{"compound": "the product complex of the gas-phase ligand exchange Sn(CH3)Cl3 + Al(CH3)3 → Sn(CH3)2Cl2 + Al(CH3)2Cl", "system": "singlet", "method": "r²SCAN-D4//ωB97X-D3(BJ)", "remark": "not checked against measurements", "298 K enthalpy referenced to the isolated reactants [kJ/mol]": -153.4}
{"compound": "the product complex of the gas-phase ligand exchange TaF5 + GeH4 → TaHF4 + GeH3F", "system": "singlet", "method": "ωB97M-V//ωB97X-D3(BJ)", "remark": "not checked against measurements", "298 K enthalpy referenced to the isolated reactants [kJ/mol]": 64.5}
{"compound": "uncoated beta-Ga2O3(010)", "system": "ordered monolayer of C6H6O (R-OH → RO* + H*, R = phenyl, H* on a surface anion), coverage 2.91 molecules nm⁻², 2 per surface cell", "method": "BEEF-vdW on rev-vdW-DF2 geometries", "remark": "this kind of calculation missed its lab check; such changes were mostly too negative", "ΔWF upon coating (vacuum-level offset, band bending not included) [eV]": -0.96}
{"compound": "bare W(100) slab", "system": "one impact of a neutral 25 eV He atom, perpendicular impact on a slab at 0 K, lateral offsets of 1.21 and 1.58 Å from two uppermost W atoms, depth positive below the highest host atom and negative above", "method": "r²SCAN molecular dynamics", "remark": "the slab is thin for this impact; one trajectory, not a mean", "depth coordinate of the projectile at time 340.9 fs [Å]": 9.05}
{"compound": "hydroxylated cubic bixbyite Y2O3(111) with 3.1 bridging OH groups per nm²", "system": "reaction O-H* + YCp3 → O-Y(C5H5)2* + CpH (first ligand exchange), lateral cell area of 1.94 nm²", "method": "HSE06-D3(BJ)//r²SCAN+rVV10", "remark": "r2SCAN+rVV10 missed its lab check on barriers; a higher saddle may lie on the way", "activation barrier from the adsorbed state [eV]": 0.80, "ΔE‡ measured from the infinitely separated reactants [eV]": -1.04, "activation energy of the reverse reaction starting from the adsorbed products [eV]": 0.48, "overall barrier height, largest energy difference between any state and a later, higher one, counting desorption [eV]": 0.87}
{"compound": "anatase TiO2 co-doped with 3 P and 1 Li on Ti sites per 16 formula units", "system": "most stable arrangement identified, P1 cell fully relaxed at 0 GPa, ideal anatase axis convention with a ≤ b", "method": "DFT-LDA", "remark": "the same calculation in r2SCAN+rVV10 missed its lab check", "a-axis soft-mode frequency [1/cm]": 277, "wavenumber of the soft transverse optical phonon polarised along b [1/cm]": 112, "soft phonon frequency for polarization along c [1/cm]": 334, "soft-mode share of the a-axis lattice permittivity": 0.07, "soft-mode fraction of the ionic dielectric tensor component ε_ion,bb": 0.08, "relative contribution of the soft mode to the lattice dielectric constant along c": 0.10}
{"compound": "HfZrO4", "space_group": "Pc", "system": "gold atom occupying a hafnium lattice site, polar orthorhombic phase, Hf and Zr in alternate (001) planes, charge 0, spin 1/2, about C1 symmetry, nucleus: O with 2 Zr at 2.07 to 2.16 Å and 1 Hf at 2.12 Å, 4.45 Å from the atom with the most spin", "method": "HSE06 hybrid DFT", "net p-electron spin within the atom's projector augmented-wave sphere [electrons]": 0.037}
{"compound": "3C-SiC", "space_group": "F-43m", "system": "manganese atom occupying a silicon lattice site, 3C phase, S = 5/2 center with net charge -2 e, local symmetry close to Td", "method": "HSE06 hybrid DFT", "total carbon spin population [electrons]": 0.32, "total manganese spin population [electrons]": 4.30, "total silicon spin population [electrons]": 0.38}